Compound; Symmetry; Case; Functional; Remark; Result
hexagonal lanthanum(III) oxide; -; Al–Y complex (AlLa–YLa), charge -1, spin 1/2, about Cs symmetry, nucleus: Y with 7 O at 2.20 to 2.99 Å and 1 Al at 3.19 Å, part of the defect and with the most spin; HSE; -; "Voronoi spin population of the atom 0.109 electrons; l = 0 projected spin population in the atom's PAW sphere 0.003 electrons; p contribution to the site's PAW-sphere spin magnetisation 0.010 electrons; Nd↑ − Nd↓ in the atom's PAW sphere 0.070 electrons; f-orbital spin population in the atom's PAW sphere 0.003 electrons"
4H-carborundum; -; Ti–C complex (Ti_Si–C_i), 4H polytype, charge -1, spin 1/2, on the quasi-cubic site of Si, about Cs symmetry, nucleus: Ti with 5 C at 1.91 to 2.09 Å, part of the defect, 1.91 Å from the atom with the most spin; PBEsol on HSE06 geometries; -; Voronoi spin population of the atom 0.164 electrons
β-Si3N4; P63/m; Al on Si's site next to B on Si's site, charge -1, spin 1/2, about Cs symmetry, nucleus: Si with 4 N at 1.73 to 1.76 Å, 3.22 Å from the atom with the most spin, mean of 2 alike; DD-PBE0 on HSE06 geometries; -; Voronoi spin population of the atom 0.000 electrons
diamond cubic Si; Fd-3m; Au on Si's site next to S on Si's site, charge +1, spin 1, about C3v symmetry, nucleus: Si with 4 Si at 2.33 to 2.36 Å, 3.81 Å from the atom with the most spin, mean of 3 alike; HSE; the ground state is unsure; "Voronoi spin population of the atom 0.006 electrons; l = 0 projected spin population in the atom's PAW sphere -0.001 electrons; p contribution to the site's PAW-sphere spin magnetisation -0.001 electrons; Nd↑ − Nd↓ in the atom's PAW sphere 0.002 electrons"